Calculated properties

[rev-vdW-DF2] Cl adatom on Al-terminated NiAl(100): ΔZPVE on adsorption = 0.03 eV, Bader charge on the adsorbate (net) = -0.88 e, work function shift on adsorption at 1 adsorbate per 1.0 nm² = 0.06 eV, maximum harmonic vibrational wavenumber of the adsorbate = 231 cm⁻¹
[rev-vdW-DF2] Si/Ti-terminated Ti5Si3(0001) with adsorbed SiI3N(CH3)2 (remark: the program warned about an electronic state): ΔZPVE on adsorption = 0.02 eV, Bader charge on the adsorbate (net) = -0.24 e, work function shift on adsorption at 1 adsorbate per 1.44 nm² = -0.49 eV, maximum harmonic vibrational wavenumber of the adsorbate = 3027 cm⁻¹
[rev-vdW-DF2] CH2CNH adsorbed on Co/Si-terminated CoSi2(110): ΔZPVE on adsorption = 0.1 eV, Bader charge on the adsorbate (net) = -1.29 e, work function shift on adsorption at 1 adsorbate per 1.21 nm² = -0.41 eV, maximum harmonic vibrational wavenumber of the adsorbate = 3356 cm⁻¹
[rev-vdW-DF2] Al(CH3CH(CH2)CH3)2Cp adsorbed on Al/Cu-terminated θ-CuAl2(101): ΔZPVE on adsorption = -0.02 eV, Bader charge on the adsorbate (net) = -0.28 e, work function shift on adsorption at 1 adsorbate per 1.88 nm² = -0.20 eV, maximum harmonic vibrational wavenumber of the adsorbate = 3138 cm⁻¹
[rev-vdW-DF2] Al(N(CH3)2)2(CH3) adsorbed on Al-terminated D023-ZrAl3(110): ΔZPVE on adsorption = 0.06 eV, Bader charge on the adsorbate (net) = -0.90 e, work function shift on adsorption at 1 adsorbate per 1.47 nm² = -0.57 eV, maximum harmonic vibrational wavenumber of the adsorbate = 3009 cm⁻¹
[rev-vdW-DF2] chd adsorbed on Mo/Si-terminated tetragonal MoSi2(110), chd: 1,3-cyclohexadiene: ΔZPVE on adsorption = 0 eV, Bader charge on the adsorbate (net) = -1.40 e, work function shift on adsorption at 1 adsorbate per 1.25 nm² = -0.47 eV, maximum harmonic vibrational wavenumber of the adsorbate = 3054 cm⁻¹
[rev-vdW-DF2] iPr-dad adsorbed on Ni/Si-terminated NiSi(010) (axes b < a < c), iPr-dad: 1,4-diisopropyl-1,4-diazabutadiene: ΔZPVE on adsorption = 0.06 eV, Bader charge on the adsorbate (net) = -1.47 e, work function shift on adsorption at 1 adsorbate per 1.73 nm² = -1.07 eV, maximum harmonic vibrational wavenumber of the adsorbate = 3021 cm⁻¹
[rev-vdW-DF2] SiHF3* on Si-terminated HfSi(210) (cell axes b < c < a) (remark: some starts fell apart, so it may be short-lived): ΔZPVE on adsorption = -0.01 eV, Bader charge on the adsorbate (net) = -0.82 e, work function shift on adsorption at 1 adsorbate per 1.07 nm² = 0.66 eV, maximum harmonic vibrational wavenumber of the adsorbate = 1484 cm⁻¹
[rev-vdW-DF2] NHNH adsorbate on Rh(100): ΔZPVE on adsorption = 0.09 eV, Bader charge on the adsorbate (net) = -0.44 e, work function shift on adsorption at 1 adsorbate per 1.16 nm² = -0.68 eV, maximum harmonic vibrational wavenumber of the adsorbate = 3339 cm⁻¹